Calculations on nickel dissolved at low concentration in C$_5$Zr$_6$ (space group C2/m) with DFT-r2SCAN yield a C-site substitutional solution enthalpy of Ni of 1.45 eV, a solution energy of Ni on the C site at saturation of 2.14 eV and a ΔV per Ni-for-C substitution of 8.3 Å³.